First-principles data

Crystal, System, Functional, IP [eV], experiment
(110)-oriented GaAs surface, t_film = 6.1 Å, DFT (PBEsol), 5.02, "ionisation energy 5.49 eV ((110) face, photothreshold)"